DFT results

DFT-r2SCAN run on ordered Ga0.75Al0.25P (space group P-43m, #215), substitutional Ca on the Ga site, ordered alloy finished: r_min(Ca–P), charge state q = 0 = 2.68 angstrom, Ca off-site displacement, q = 0 = 0.33 angstrom, r_min(Ca–P), charge state q = -1 = 2.67 angstrom, Ca off-site displacement, q = -1 = 0.05 angstrom